First-principles data

crystal & space group & case & functional & remark & result \\
\hline
a-ZrO2 on a-Al2O3 & - & O atom (bonded to 1 H at 0.97 Å and 3 Zr at 2.18 to 2.31 Å; bonded to the added H; 4.0 Å into the amorphous ZrO2 from the interface) at interstitial H (charge +1; 4.1 Å into the amorphous ZrO2 from the interface) in a stack & r2SCAN ΔSCF on HSE06 geometries & atoms' shifts narrowly missed their lab check; one small model of the interface & ΔBE(O 1s) vs. the interior mean of defect-free amorphous ZrO2 2.09 eV \\
GaN & P6_3mc, no. 186 & struck N lattice atom, wurtzite-type, 192-atom supercell at 0 K, one trajectory, recoil atom 4-fold coordinated by Ga, launched with 20.6 eV along [0.19 0.81 -1 0.17], 14° from head-on with a bonding partner, Ga atom 1.9 Å along the launch line and 0.5 Å off it & r2SCAN molecular dynamics & - & distance of the primary knock-on atom (PKA) from its initial position at 2.67 fs 0.44 Å; distance of the primary knock-on atom (PKA) from its initial position at 4.02 fs 0.63 Å; distance of the primary knock-on atom (PKA) from its initial position at 5.44 fs 0.78 Å; distance of the primary knock-on atom (PKA) from its initial position at 8.08 fs 0.85 Å; distance of the primary knock-on atom (PKA) from its initial position at 11.95 fs 0.79 Å; distance of the primary knock-on atom (PKA) from its initial position at 17.55 fs 1.00 Å \\
β-Ga2O3 & C2/m & Al on Ga's site next to Zn on Ga's site, charge 0, spin 1/2, on the Ga site with 4 O at a mean 1.84 Å and the Ga site with 6 O at a mean 2.00 Å, about C1 symmetry, nucleus: Al with 6 O at 1.87 to 1.99 Å, part of the defect, 1.96 Å from the atom with the most spin & HSE06 hybrid DFT & - & aluminum-27 nuclear quadrupole coupling eQV_zz/h 2.73 MHz; η 0.75; spin density integrated over the atom's Voronoi cell -0.006 electrons; PAW-sphere s spin population of the atom -0.002 electrons; net p-electron spin within the atom's projector augmented-wave sphere -0.003 electrons; d contribution to the site's PAW-sphere spin magnetisation -0.001 electrons \\
hydroxylated rutile SnO2(110) (4.7 terminal OH nm⁻², 4.7 bridging OH nm⁻²) & - & reaction OH* + AcOH → OAc* + H2O (surface group's replacement), 1.29 nm² supercell & transition-state theory on r2SCAN+rVV10 & not checked against measurements; sensitive to the slab's thickness & log10[k(300 °C)/s⁻¹], starting from the adsorbed state 4.2; log10[k(400 °C)/s⁻¹], starting from the adsorbed state 5.3 \\
amorphous InZnO_x (In/Zn = 2/1) & - & In atom (bonded to 6 O; 3.62 Å from the defect) at interstitial H (charge -1; as H on metal; nearest metals In at 1.8 Å, In at 2.0 Å, Zn at 2.9 Å, Zn at 3.1 Å and In at 3.4 Å) & r2SCAN meta-GGA & not checked against measurements; a learned potential made the glass; usually not the lowest form at this charge; without the cell's charged background, about 0.2 eV higher per unit of positive charge; with the core hole its sign may differ & initial-state indium 1s core-electron binding energy minus its mean value in the film without defects -0.71 eV; In 1s binding energy shift in the initial-state approximation, relative to the same atom without the defect -0.01 eV \\
bare Al(111) & - & reaction NH3 → NH2* + H* (dissociative adsorption), 1.10 nm² cell & RPBE//r2SCAN+rVV10 & r2SCAN+rVV10 missed its lab check on barriers & activation energy with respect to the adsorbed reactant 1.37 eV; transition state energy with respect to the isolated reactants 1.01 eV; barrier for the reverse reaction 0.58 eV \\
sapphire (Al2O3) & - & nearest-neighbor C_Al–Ca_Al pair, charge +1, spin 1/2, about C1 symmetry, nucleus: Al with 6 O at 1.83 to 1.97 Å, 1.83 Å from the atom with the most spin & HSE06 hybrid DFT & a lower, rearranged state exists; the isotropic part lacks core polarization & isotropic hyperfine parameter a for ²⁷Al -26.4 MHz; ²⁷Al dipolar hyperfine coupling b (A∥ = a_iso + 2b) 0.90 MHz \\
Hf0.75Zr0.25O2 (Pbcn, SG 60) with lanthanum at 6.25% of cation sites, charge neutrality being kept by oxygen vacancies at 1.56% of oxygen sites & - & zero external stress, random alloy modelled by one Hf23Zr7La2O63 SQS & DFT (PBEsol) & not checked against measurements & energy relative to the polar orthorhombic Pca2_1 phase 82.9 meV per formula unit \\
a-InGaZnO (In:Ga:Zn = 2:1:1) & - & O atom (neighbours Zn at 1.98 Å (which has 5 O), In at 2.07 Å (6 O), In at 2.08 Å (4 O); 2.6 Å from the defect) at an O vacancy with one H 3.4 Å away (charge 0; as H on metal; the missing O was bonded to 3 In and 1 Zn; the metals nearest to the vacant site are Ga at 1.7 Å, In at 1.8 Å, In at 2.3 Å, Zn at 2.9 Å and In at 3.6 Å) & LAK on r2SCAN geometries & not checked against measurements; a learned potential made the glass; this form is never the stable one in HSE06 & Fermi contact coupling A_iso of ¹⁷O -51.0 MHz; ¹⁷O HFC tensor principal value of least magnitude -39.4 MHz; ¹⁷O hyperfine coupling Ayy (intermediate-magnitude principal value) -40.0 MHz; principal value of A(¹⁷O) with the largest magnitude -73.8 MHz \\
adsorbate-free AlN(10-10) & - & ordered monolayer of the thiol C11H25NS (R-SH → RS* + H*, R = 11-aminoundecyl, H* on a surface anion), areal density 2.59 nm⁻², 2-molecule supercell & rev-vdW-DF2 & this kind of calculation missed its lab check; such changes were mostly too negative & work function change upon coating (vacuum level shift, no band bending) -1.44 eV \\
metal-ferroelectric-metal stack of (001)-oriented Pca2_1 ZrO2 and Ni-terminated NiSi2(001) at zero bias & - & monodomain ferroelectric 8 cation layers thick, NiSi2 (CaF2 structure) constrained to its in-plane lattice, abrupt interfaces, polarization with respect to Fm-3m fluorite & PBEsol on r2SCAN+rVV10 geometries & the same calculation in r2SCAN+rVV10 missed its lab check; the electrode is strained by up to 5.8%; includes any change in the interface's bonding & n-type Schottky barrier for P away from the electrode relative to P toward it -0.58 eV \\
surface reaction SiIOCH(CH3)2_ads → CH3CH(CH3)O_ads + SiI_ads at the Si/Ti-terminated (0001) surface of Ti5Si3 & - & - & RPBE//rev-vdW-DF2 & the program warned about an electronic state; the barrier may be too low, as DFT didn't follow the whole path & activation energy (Ea) relative to the adsorbed reactant state 0.44 eV \\